DFT results

Task: estimate the ωB97X-D3(BJ) result for gaseous PtI3⁺ (triplet, rearranged, cation of: platinum triiodide) (remark: a ground state's spin is unsure).
Answer: shortest d(Pt–I) 2.465 Å